- wurtzite ZnO with 25% Na and 25% Al on the cation sublattice, fully relaxed, single Zn₂₄Na₁₂Al₁₂O₄₈ SQS: hybrid DFT (HSE06) (remark: not checked against measurements) lattice constant a 3.301 angstrom, c-axis lattice constant 5.190 angstrom
- 2H-MoTe₂ (#194), vanadium incorporated on the molybdenum sublattice, chemical potentials referenced to the elemental phases: hybrid DFT (HSE06) (remark: a hybrid suits this metal reservoir poorly; not checked against measurements) formation energy for EF in the middle of the band gap -0.37 eV, most stable charge state with the Fermi level at midgap -1 e, formation energy (charge 0, Fermi level at VBM) -0.07 eV, formation energy (charge -1, Fermi level at VBM) 0.23 eV